Simulation summary

AsS (C2/c) (at 3 GPa) was studied in DFT (LDA), where its hole effective mass (harmonic mean over directions) equals 0.487 m₀.
Within DFT (LDA), SiN2 (Pa-3) (+2.4% uniaxial strain along [001], other dimensions held) (remark: doubtful) is found to have a hole effective mass (harmonic mean over directions) of 0.711 m₀.
Sr$_2$TaNO$_3$ (Immm) (P = 4 GPa) was studied in DFT-PBEsol, where its hole effective mass (harmonic mean over directions) equals 0.328 m₀.
W$_3$S$_5$Se (P3m1) was studied in GFN1-xTB (tight binding) (remark: doubtful: it relaxed to a cell whose proportions differ from the given one's by over 8%), where its hole effective mass (harmonic mean over directions) equals 0.715 m₀, its shear modulus (VRH average) equals 39.85 GPa, its E$_{Hill}$ equals 98.29 GPa, its single-crystal elastic constant C11 equals 205.0 GPa and its single-crystal elastic constant C12 equals 36.49 GPa.
BaSrAu$_2$S$_2$Cl$_2$ (P4mm) was studied in DFT-r2SCAN (remark: doubtful), where its hole effective mass (harmonic mean over directions) equals 4.002 m₀.
Within DFT-PBEsol, Na4CsH5 (R-3m) (remark: doubtful) is found to have a hole effective mass (harmonic mean over directions) of 1.337 m₀.
Cu2AlInO4 (R-3m) (on the lattice of Cu2InGaO4) was studied in r2SCAN+D3(BJ)-ATM (remark: doubtful), where its hole effective mass (harmonic mean over directions) equals 3.555 m₀.
Within BEEF-vdW, Y$_4$Hf$_3$Zr$_3$O$_{18}$ (Cm) (P = 7.5 GPa) is found to have a hole effective mass (harmonic mean over directions) of 1.358 m₀.
Within DFT-r2SCAN, Cs2CdSnTeSe3 (Cm) is found to have a hole effective mass (harmonic mean over directions) of 0.660 m₀.
CaOF (C2/m) (+1.2% isotropic strain within the (001) plane) was studied in r2SCAN+rVV10 (remark: doubtful), where its hole effective mass (harmonic mean over directions) equals 7.626 m₀.
Li3VO4 (I-42m) was studied in r2SCAN-L (remark: doubtful), where its hole effective mass (harmonic mean over directions) equals 4.395 m₀.
Within EV93, YLu$_2$NbO$_7$ (Cmcm) is found to have a hole effective mass (harmonic mean over directions) of 2.292 m₀.